Computed values

Crystal & Symmetry & Case & Functional & Remark & Result & experiment \\
\hline
Ga$_3$SbTe$_3$ (20$\bar{1}$) & Cm & - & r2SCAN+rVV10 & may be polar & surface energy γ 0.51 J/m^2 & - \\
HoScRh$_8$B$_8$ & P$\bar{4}$m2 & - & r2SCAN & - & crystal density 9.07 g cm⁻³; formation energy with respect to competing phases 38 meV per atom; DOS at E$_F$ 0.47 per eV per atom & - \\
SrAs$_2$O$_6$ (10$\bar{1}$1) & P$\bar{3}$1m & - & HSE06, as a correction to r2SCAN & about 0.6 eV less on a face of like energy & depth of the HSE06 conduction band minimum below the vacuum level 3.09 eV; HSE06 ionization potential of the most stable surface 8.81 eV & - \\
Cu$_2$MgSnSe$_4$ & I$\bar{4}$2m & - & r2SCAN & - & crystal density 5.07 g cm⁻³; formation energy with respect to competing phases 21 meV per atom; E$_{coh}$ 3.47 eV per atom & density = 5.188 g/cm³ (tetragonal, polycrystal, directly measured) \\
Ag(C5H5N)(SCN) & P212121 & (102) surface, atoms: as cut & band alignment in G0W0 (on r2SCAN's bands) & - & IP (G0W0) 6.16 eV; electron affinity χ at the G_0W_0 level 1.45 eV & - \\
quadruple perovskite SrCu3Fe4O12 & Im-3 & element: O, hole: whole & r2SCAN, with a whole hole & may be 1 to 2 eV off in a magnet with no gap & O K-edge E$_0$ (first inflection, FCH) 528.7 eV; full-core-hole first-peak position in O 1s XAS 529.4 eV; O K-edge XAS energy at maximum intensity, E$_{max}$ (FCH) 542.5 eV & - \\
RbPt$_2$S$_3$ & R$\bar{3}$m & - & HSE06 & - & formation energy per atom -0.83 eV per atom & - \\
Cu$_4$Al$_3$Sb(SO$_4$)$_8$ (20$\bar{1}$) & C2/m & - & r2SCAN & - & surface energy γ 0.19 J/m^2 & - \\
RbO3 & P21 & - & r2SCAN & - & formation energy per atom -0.66 eV per atom & - \\
AgMg$_2$GaTe$_4$ & I$\bar{4}$2m & - & HSE06 with spin-orbit coupling & - & valley splitting at the valence band maximum (HSE06) 0.000 meV; HSE06 lowest direct band gap minus fundamental band gap, both including spin–orbit coupling 0.00 eV & - \\
CoGaGe & P2$_1$/m & - & r2SCAN & - & crystal density 7.68 g cm⁻³; formation energy with respect to competing phases 74 meV per atom; DOS at E$_F$ 0.59 per eV per atom & - \\
luberoite (Pt$_5$Se$_4$) & - & (001) surface plane & RPBE & - & RPBE-calculated hydrogen adsorption energy ΔE_H* 0.02 eV; RPBE-calculated sulfur adsorption energy ΔE_S* 0.46 eV; RPBE adsorption energy difference E$_{ads}$(H) − E$_{ads}$(S) -0.45 eV & - \\